Simulation summary

formula  space group  method  VB spin splitting [meV]  linear-in-k valence-band spin-splitting parameter [eV Å]  conduction-electron spin splitting [meV]  conduction-band spin-splitting coefficient α [eV Å]
ScAlTeO6  P-31c  r2SCAN+SOC  0.00  0.00  0.00  0.00